Q: What does vdW-DF2 give for GeNi<sub>2</sub>O<sub>4</sub> (space group Fd-3m, cubic) (-3% axial strain in the [110] direction)?
A: The net spin moment is 0.57 μB per atom.

Q: What does PBEsol give for CaCoIn (space group Pnma, orthorhombic) (keeping the CaRhIn lattice)?
A: The net spin moment is 0.03 μB per atom.

Task: estimate the optB88-vdW result for Cl<sub>3</sub>FK<sub>2</sub>V (space group Immm, orthorhombic) (ferromagnetic configuration).
Answer: net spin moment 0.43 μB per atom

Task: estimate the r2SCAN result for MnNi<sub>4</sub>Pt<sub>3</sub> (space group P4/mmm, tetragonal) (biaxially strained by -1% in the (001) plane) (remark: not the ground state).
Answer: net spin moment 1.02 μB per atom